DFT results

| compound | symmetry | case | method | remark | result | experiment |
|---|---|---|---|---|---|---|
| CsScGeBr₃Cl₃ | P1, no. 1 | - | r²SCAN | doubtful | direction-averaged hole mass m_h (harmonic mean) 5.816 m_e | - |
| Mg₂Pb₂SSe₃ | P3m1, no. 156 | at the lattice parameters of Mg₂Cd₂SSe₃ | PBEsol | - | lowest zone-centre optic mode frequency (negative when imaginary) -35.44 cm⁻¹ | - |
| Rb₂ZnGeTe₄ | I4̄2m, no. 121 | - | LDA | - | computed electronic band gap 0.5 eV | - |
| Zn₂GeSiN₄ | I4̄2m, no. 121 | uniaxially strained by -1% along [001] | AM05 | - | computed min. direct gap 1.933 eV | - |
| MgHfGa2 | P4/mmm | - | SOGGA | - | density of states within about 0.2 eV of the Fermi energy 0.332 states/eV per atom; average Fermi velocity 7.346 10⁵ m/s; Voigt–Reuss–Hill shear modulus 64.63 GPa; E_VRH 159.0 GPa; c11 167.6 GPa; c12 49.11 GPa | - |
| 2H-YCuO₂ | - | at 2.5 GPa | r²SCAN | - | ΔV/V_0 -1.928 % | - |
| Ag₃InGa₂O₆ | C2/m, no. 12 | - | r²SCAN | - | bulk elastic modulus 147 GPa | - |
| In₅GaS₈ | I4̄, no. 82 | at 8 GPa | r²SCAN+SOC | - | density of states within about 0.4 eV of the Fermi energy 0.170 states/eV per atom | - |
| RhCu₂Al₂ | Cm, no. 8 | - | r²SCAN | - | formation energy per atom -0.5 eV per atom | - |
| TaF₂Cl₂ | P2/c, no. 13 | at 4.5 GPa | LDA | - | density of states within about 0.2 eV of the Fermi energy 0.441 states/eV per atom | - |
| Ag₂CuSiTe₄ | I4̄2m, no. 121 | - | r²SCAN | - | density of states within about 0.2 eV of the Fermi energy 0.503 states/eV per atom | - |
| 2H-molybdenum(IV) telluride | - | uniaxially strained by +0.75% along [11̄00] | TASK | - | computed electronic band gap 1.0 eV | unstrained MoTe2 (2H, P63/mmc): band gap 1.0 eV (indirect, bulk) |